Computed values

a-InZnO (In:Zn = 5:1), O atom (bonded to 2 In and 2 Zn; 1.84 Å from the defect) at an O vacancy holding two H (charge +2; as one H on metal and a hydroxyl; the missing O was bonded to 2 In and 1 Zn; nearest metals Zn at 1.8 Å, In at 2.2 Å, In at 2.5 Å, In at 3.4 Å and In at 3.4 Å) by DFT-r2SCAN (remark: such values missed their lab check; a learned potential made the glass) -> electric quadrupole coupling constant C_Q of the O-17 nucleus 3.19 MHz, EFG asymmetry parameter η 0.26
gaseous Cu(hfac)(vtms), name: (hexafluoroacetylacetonato)(vinyltrimethylsilane)copper by G0W0@ωB97X-D3(BJ)//ωB97X-D3(BJ) (remark: not checked against measurements) -> ionisation energy of occupied level 31, counted from the highest, degenerate levels grouped 20.3 eV, ionisation energy of occupied level 32, counted from the highest, degenerate levels grouped 20.8 eV, ionisation energy of occupied level 33, counted from the highest, degenerate levels grouped 21.8 eV, ionisation energy of occupied level 34, counted from the highest, degenerate levels grouped 22.3 eV, ionisation energy of occupied level 35, counted from the highest, degenerate levels grouped 23.2 eV, ionisation energy of occupied level 36, counted from the highest, degenerate levels grouped 23.6 eV
Pt substituting for one Ti atom at a depth of 0.4 Å in Si/Ti-terminated TiSi(210), a > c > b by rev-vdW-DF2 -> height of Pt relative to the top atomic plane of the clean surface -0.61 Å, Δr(Pt) relative to the lattice site 0.19 Å, r(Pt–nearest Si) 2.38 Å, r(Pt–nearest Ti) 2.90 Å, Bader effective charge of Pt -1.22 e, largest atomic displacement in the host lattice 0.09 Å
TiO2 in the anatase structure with 1 interstitial Zn accompanying 1 Zn-for-Ti substitution per 16 formula units, stress-free, lowest-energy arrangement identified by HSE06 on r2SCAN+rVV10 geometries (remark: the same calculation in r2SCAN+rVV10 missed its lab check; the rutile cell can't hold a distortion that may lower it; these methods wrongly put other TiO2 phases below rutile) -> ΔE_tot w.r.t. the rutile-type phase -72.9 meV per formula unit
otherwise clean GaP(110), reaction AsH2C(CH3)3(g) + Cl* → AsHC(CH3)3* + HCl(g) (exchange with a surface group; the molecule's H atom bonds to the surface group's Cl atom, and the rest of the molecule stays on the surface) at a surface Ga atom, H on an adjacent P atom, 1.25 nm² surface cell by rev-vdW-DF2//r2SCAN+rVV10 (remark: not checked against measurements; no saddle was found) -> forward barrier from the adsorbed state 1.69 eV
silicon vacancy near the interface of ZrO2/SiO2 on the (001) surface of Si, in Si, d = 1.7 Å from interface 1 (top Si(001) face/SiO2), site CN = 4 (Si) by DFT-HSE06 (remark: one site in one model; one charge is only metastable; a nearby site is lower; a lower state of another sort isn't counted; the defect moves or rebonds away from this site; includes a wider rearrangement of the stack; this method missed its lab check) -> thermodynamic charge-state transition energy (+2/+1) from the top of the silicon valence band -0.03 eV, thermodynamic transition level (+2/+1), energy below the conduction band minimum of Si 1.15 eV, +2/+1 CTL referenced to the VBM of amorphous SiO2 3.94 eV, E_CBM(a-SiO2) − ε(+2/+1) 3.53 eV, +2/+1 CTL referenced to the VBM of amorphous ZrO2 3.07 eV, E_CBM(a-ZrO2) − ε(+2/+1) 1.99 eV
clean (110) InP, reaction Zn(C2H5)2(g) → ZnC2H5* + C2H5* (dissociative adsorption; ZnC2H5 goes to the P atom and C2H5 to the In atom) at two bonded surface atoms (bare In and bare P), in-plane supercell area of 1.47 nm² by rev-vdW-DF2//r2SCAN+rVV10 (remark: not checked against measurements) -> reactant Ead (negative for exothermic adsorption) -0.80 eV, reaction energy ΔEr with respect to the isolated reactants -1.30 eV
otherwise H-passivated Si(001)-(2×1) surface, band of the Ge-Si stretch of SiH3 bonded to Ge (one mode per cell) at the reacting site after the step Si2H6(g) → SiH3* + SiH3* (at neighbouring atoms of two dimers in one row (bare Si and bare Ge)), in-plane cell area of 2.4 nm² by DFT-PBEsol (remark: the product may have lower forms) -> average interatomic distance in the bonds that stretch 2.375 Å
amorphous multicomponent oxide with In, Ga and Zn cations in a mole ratio of 2:1:1, In atom (bonded to 6 O at 2.10 to 2.32 Å), melt-quench model no. 8, without defects by HSE06 on r2SCAN geometries (remark: such values missed their lab check, which had only other elements; a learned potential made the glass) -> ¹¹⁵In quadrupolar coupling constant C_Q 57 MHz
gaseous SnH2(NMe2)2, name: bis(dimethylamido)dihydridotin by binary-encounter-Bethe (BEB) theory on G0W0 levels//ωB97X-D3(BJ) (remark: not checked against measurements) -> electron energy at the peak of the ionisation cross section 70 eV
aqueous complexation reaction In(H2PO4)2(H2O)4⁺ + H2PO4⁻ = In(H2PO4)3(H2O)3⁰ + H2O, ligand, in any protonation state: phosphate by ωB97M-V/C-PCM//B3LYP-D4 with no outer waters (remark: the same calculation in ωB97M-V/SMD missed its lab check) -> log10 K_assoc at T = 25 °C 14.6
ScF3(100) at its fivefold site, reaction Sc* + 3 F* + 2 HI(g) → Sc vacancy + ScFI2(g) + 2 HF(g) at a top Sc atom (originally bonded to 5 F), 1.62 nm² cell by HSE06-D3(BJ)//r2SCAN+rVV10 (remark: r2SCAN+rVV10 missed its lab check on which materials etch; includes a rearrangement of the surface; the vacancy's form may be peculiar to r2SCAN+rVV10) -> overall reaction energy, normalized per atom removed 6.04 eV
one carbon atom introduced into the amorphous TaN structure, one model cell, saddle point controlling the easiest unbounded migration path, neighbouring N (1.37 Å) and Ta (2.04, 2.26, 2.27 Å), no ZPE by DFT-r2SCAN (remark: not checked against measurements; a most stable site has a host atom moved to another place, and a lower one may have been missed; an unconverged hop may be higher; for H in metallic glasses such barriers are mostly above the measured ones; a learned potential made the glass) -> activation energy for diffusion 4.68 eV
short-circuited Mo(110)/Pca2_1-Hf0.5Zr0.5O2(001)/Mo(110) heterostructure, 8 cation planes thick, ordered alloy, bcc Mo strained to fit the film, abrupt single-domain model, polarization counted from cubic fluorite, with 1/2 O removed and 1/2 F added for each outermost cation at its top interface, at the bottom electrode by TASK on r2SCAN+rVV10 geometries (remark: the same calculation in r2SCAN+rVV10 missed its lab check; includes any change in the interface's bonding) -> ΔφBn on switching P from pointing toward the electrode to pointing away from it 0.06 eV
O on N's site with added H near the interface of Si3N4 on the polar faces of GaN, interface 2 (Si3N4 on N-polar GaN(000-1)), 6.0 Å into the GaN by HISS (remark: one site in one model; not checked against measurements) -> binding energy Eb referenced to an isolated H atom, positive for a bound state, with the defect charge unchanged at +1 -0.67 eV, binding energy relative to an isolated H atom (positive if bound) with the Fermi level at the valence band maximum of GaN 3.84 eV, H removal energy referenced to the free atom at EF = (Ec + Ev)/2 of GaN (positive if bound) 1.81 eV, Eb vs. free H atom (EF = Ec of GaN, > 0 if bound) 1.71 eV
the gas-phase dissociative ionization e⁻ + SiCl2(OtBu) → SiCl(OtBu) + Cl⁺ + 2 e⁻ by CCSD(T)//ωB97X-D3(BJ) (remark: not checked against measurements) -> thermodynamic energy threshold E_thr at 0 K 15.59 eV